First-principles data

At the GGA-PBE level, orthorhombic Cu₃Al₅ [Pmm2] (ε_[001] = -2.25%, uniaxial) shows a computed band gap of 0.0 eV.